Simulation summary

Y6ON5 [C2/m]
functional: r²SCAN
real part of the dielectric function at 633 nm: 2.8
Im(ε) at 633 nm: 0.24

HfCu6Zn5 [Cmmm]
functional: r²SCAN
real part of the dielectric function at 633 nm: -7.8
Im(ε) at 633 nm: 29